{"formula": "Rh₃Co intermetallic", "sg": "P6₃/mmc", "case": "Au-on-Rh substitution, site fraction 1/18", "xc": "DFT-r2SCAN", "spin polarisation near the Fermi level [%]": -15.59}
{"formula": "SnTe (tin telluride)", "sg": "P3̄m1", "case": "neutral missing Sn atom, 36-atom simulation cell", "xc": "DFT-r2SCAN", "mean outward shift of the defect site's first shell of neighbours [Å]": 0.090, "largest shift of a host atom [Å]": 0.356}